With r2SCAN, we obtain for GaIn₅N₆ in #157 (remark: doubtful: the gap is so narrow that the bands may be inverted) an effective mass of electrons of 0.04 m_e. With r2SCAN, we obtain for CaCdCl4 in C2/m an effective mass of electrons of 0.49 m_e. With r2SCAN+rVV10, we obtain for Sc₂YLaO₆ in #164 an effective mass of electrons of 0.93 m_e. Calculations on a 2D sheet of In₂TeSe (under an in-plane biaxial strain of +1%) with LDA yield an effective mass of electrons of 0.37 m_e. With PBEsol, we obtain for Ti₂PbBaO₆ in #25 (-3% (001) biaxial strain) (remark: doubtful) an effective mass of electrons of 0.73 m_e. Calculations on ScB7N8 in Cm (+2% uniaxial strain along [010]) with PBE+D3(BJ) yield an effective mass of electrons of 1.13 m_e. Calculations on tetragonal strontium magnesium tungstate (-1% (001) biaxial strain) with revPBE+SOC (remark: doubtful) yield an effective mass of electrons of 1.37 m_e. Calculations on chalcopyrite magnesium silicon diphosphide (+1.5% (001) biaxial strain) with mBJ yield an effective mass of electrons of 0.40 m_e. Calculations on VCoSi in F-43m with AM05 yield an effective mass of electrons of 0.33 m_e. Calculations on InGa2N3 in I-4m2 (+2% uniaxial strain along [001], other dimensions held) with PBEsol yield an effective mass of electrons of 0.07 m_e. Calculations on CeOSe in #216 with LDA (remark: doubtful) yield an effective mass of electrons of 3.59 m_e. With LDA, we obtain for AlGa₅N₆ in #157 (+2% axial strain along [112̄0] at fixed cross-section) an effective mass of electrons of 0.18 m_e. With PBEsol, we obtain for SnS2 in Fd-3m (+1.6% uniaxial strain along [111]) an effective mass of electrons of 0.39 m_e. With PBEsol, we obtain for AcCl3 in P63/m an effective mass of electrons of 0.87 m_e. With PBEsol, we obtain for Ba2ScNbO6 in Pmm2 an effective mass of electrons of 0.81 m_e. With rev-vdW-DF2, we obtain for MoWS₃Se in #156 (+1% (0001) biaxial strain) an effective mass of electrons of 0.64 m_e.